DFT results

chalcopyrite copper gallium selenide in I4̄2d (+1% biaxial strain in the (100) plane, other dimensions held) was studied in HSE, where its mean nearest-neighbor separation equals 2.446 Å, its d_min(Ga–first shell) equals 2.442 Å and its maximum first-shell bond length around gallium equals 2.443 Å. aluminum nitride in F4̄3m (-3% uniaxial strain along [110], other dimensions held) was studied in r²SCAN, where its mean nearest-neighbor separation equals 1.866 Å, its d_min(N–first shell) equals 1.866 Å and its maximum first-shell bond length around nitrogen equals 1.881 Å. YRhAuCu in Pmmm (on the lattice of YRhAuAg) was studied in r²SCAN, where its mean nearest-neighbor separation equals 2.865 Å and its average Cu-site bond length (12 nearest neighbors) equals 2.955 Å. Within r²SCAN, CsLiCu2Br4 in I222 (+1% uniaxial strain along [100], other dimensions held) is found to have a mean nearest-neighbor separation of 2.482 Å, a d_min(Li–first shell) of 2.561 Å and a maximum first-shell bond length around lithium of 2.561 Å. Within r²SCAN, BaAgAuF₆ in C2 (+4.5% shear strain between [001] and [010]) is found to have a mean nearest-neighbor separation of 2.092 Å, a d_min(Ag–first shell) of 2.146 Å and a maximum first-shell bond length around silver of 2.405 Å. Within r²SCAN, ScHf2N in Cmmm (on the lattice of ScTi2N) is found to have a mean nearest-neighbor separation of 2.153 Å and an average Hf-site bond length (2 nearest neighbors) of 2.106 Å. SrGa₄O₇ in C2/c (+1.6% uniaxial strain along [001], other dimensions held) was studied in HSE, where its mean nearest-neighbor separation equals 1.887 Å, its d_min(O–first shell) equals 1.803 Å and its maximum first-shell bond length around oxygen equals 1.894 Å. VNb₂CN₂ in I4/mmm (on the lattice of TiNb2CN2) was studied in r²SCAN, where its mean nearest-neighbor separation equals 2.110 Å and its average V-site bond length (6 nearest neighbors) equals 2.196 Å. Within r²SCAN, AgNO3 in R-3c (+1.5% shear strain between [0001] and [11-20]) is found to have a mean nearest-neighbor separation of 1.491 Å, a d_min(O–first shell) of 1.256 Å and a maximum first-shell bond length around oxygen of 1.257 Å. Within r²SCAN, RuPtO₄ in Cmmm (+2.4% biaxial strain in the (001) plane, other dimensions held) is found to have a mean nearest-neighbor separation of 1.995 Å, a d_min(Ru–first shell) of 1.983 Å and a maximum first-shell bond length around ruthenium of 1.998 Å. NbSe in P-6m2 (on the lattice of NbS) was studied in r²SCAN, where its mean nearest-neighbor separation equals 2.525 Å and its average Se-site bond length (6 nearest neighbors) equals 2.525 Å. Within r²SCAN, AuSn₂Sb in R3̄m (+3% biaxial strain in the (0001) plane, other dimensions held) is found to have a mean nearest-neighbor separation of 2.968 Å, a d_min(Au–first shell) of 2.917 Å and a maximum first-shell bond length around gold of 2.917 Å. Cu₂CdPbS₄ in I4̄2m (on the lattice of Cu2CdGeS4) was studied in r²SCAN, where its mean nearest-neighbor separation equals 2.287 Å and its average Pb-site bond length (4 nearest neighbors) equals 2.499 Å. Within r²SCAN, D019 Ni₃In (-2.4% uniaxial strain along [1-100], other dimensions held) is found to have a mean nearest-neighbor separation of 2.491 Å, a d_min(Ni–first shell) of 2.456 Å and a maximum first-shell bond length around nickel of 2.823 Å. Within r²SCAN, YAl3C3 in P63/mmc (on the lattice of ScAl3C3) is found to have a mean nearest-neighbor separation of 2.045 Å and an average Y-site bond length (6 nearest neighbors) of 2.489 Å. IGZO in R3m (+1.5% shear strain between [0001] and [11-20]) was studied in r²SCAN, where its mean nearest-neighbor separation equals 1.985 Å, its d_min(Zn–first shell) equals 1.974 Å and its maximum first-shell bond length around zinc equals 1.998 Å. Within r²SCAN, Ga₂AlPAs₂ in P3m1 (+1.5% biaxial strain in the (0001) plane, other dimensions held) is found to have a mean nearest-neighbor separation of 2.431 Å, a d_min(Ga–first shell) of 2.385 Å and a maximum first-shell bond length around gallium of 2.465 Å. Within r²SCAN, In₃GaAl₂As₆ in Pmm2 (on the lattice of In3GaAl2Sb6) is found to have a mean nearest-neighbor separation of 2.717 Å and an average As-site bond length (4 nearest neighbors) of 2.755 Å. Within r2SCAN+D3(BJ), HfSnS₄ in P3̄m1 (on the lattice of HfTiS4) is found to have a mean nearest-neighbor separation of 2.521 Å and an average Sn-site bond length (6 nearest neighbors) of 2.529 Å. SrNiAuCd in R3m (+4.5% biaxial strain in the (11-20) plane, other dimensions held) was studied in r²SCAN, where its mean nearest-neighbor separation equals 2.761 Å, its d_min(Sr–first shell) equals 2.989 Å and its maximum first-shell bond length around strontium equals 3.777 Å. FeGaSi in F4̄3m (on the lattice of FeGaGe) was studied in r²SCAN, where its mean nearest-neighbor separation equals 2.429 Å and its average Si-site bond length (4 nearest neighbors) equals 2.429 Å. MgHfIrAl in F4̄3m (on the lattice of MgHfIrGa) was studied in r²SCAN, where its mean nearest-neighbor separation equals 2.788 Å and its average Al-site bond length (8 nearest neighbors) equals 2.788 Å. VMoS4 in Pm (on the lattice of ZrMoS4) was studied in r2SCAN+D3(BJ), where its mean nearest-neighbor separation equals 2.414 Å and its average V-site bond length (6 nearest neighbors) equals 2.407 Å. Within HSE, Sr₂ScRuO₆ in Fm3̄m (on the lattice of Ba2ScRuO6) is found to have a mean nearest-neighbor separation of 2.150 Å and an average Sr-site bond length (12 nearest neighbors) of 2.869 Å. Ga8TeSe7 in P3m1 (+1.5% uniaxial strain along [11-20], other dimensions held) was studied in r2SCAN+D3(BJ), where its mean nearest-neighbor separation equals 2.459 Å, its d_min(Te–first shell) equals 2.594 Å and its maximum first-shell bond length around tellurium equals 2.598 Å. cobalt phosphoselenide in P2₁3 (on the lattice of RhPSe) was studied in HSE, where its mean nearest-neighbor separation equals 2.335 Å and its average Co-site bond length (6 nearest neighbors) equals 2.419 Å. Within GGA-PBEsol, V3MoSi2Ge2 in Pmm2 (on the lattice of Ti3MoSi2Ge2) is found to have a mean nearest-neighbor separation of 2.621 Å and an average V-site bond length (12 nearest neighbors) of 2.781 Å. Within HSE, Sr3MoO6 in C2/m (on the lattice of Ba3MoO6) is found to have a mean nearest-neighbor separation of 2.128 Å and a Sr-site bond distance averaged over the first neighbor shell of 2.627 Å. Hf2SnSe6 in P-3m1 (+1.5% biaxial strain in the (0001) plane, other dimensions held) was studied in HSE06+D3, where its mean nearest-neighbor separation equals 2.686 Å, its d_min(Hf–first shell) equals 2.678 Å and its maximum first-shell bond length around hafnium equals 2.679 Å. Within r²SCAN, ordered In₀.₇₅Ga₀.₂₅ in Pm3̄m (on the lattice of Mg3Ga) is found to have a mean nearest-neighbor separation of 3.044 Å and an average In-site bond length (12 nearest neighbors) of 3.044 Å. AgGaPH in P3m1 (on the lattice of KGaPH) was studied in r²SCAN, where its mean nearest-neighbor separation equals 2.107 Å and its average Ag-site bond length (3 nearest neighbors) equals 2.743 Å. Al2S2Te in I41md (on the lattice of Ga2S2Te) was studied in r²SCAN (remark: doubtful: two programs disagree under PBEsol), where its mean nearest-neighbor separation equals 2.339 Å.